DFT results

Compound & System & Method & Remark & BE(Ga 2p3/2) relative to E_vac of the surface prior to adsorption (single-line experimental calibration) [eV] \\
\hline
bare amorphous InGaZnO4 & surface Ga atom (bonded to 3 O, and to Cl of the adsorbate; 1.9 Å below the adsorbate-free surface's top heavy atom) beside reacted BCl3 (split into BCl2 (on O and Zn) and Cl (on Ga)), coverage 0.86 per nm² & PBEsol ΔSCF on r2SCAN+rVV10 geometries & its lab check passed, but had no case like this; one small patch, and a learned potential made the glass; its calibration, in a metal, may not carry over; other products may be lower & 1123.07 \\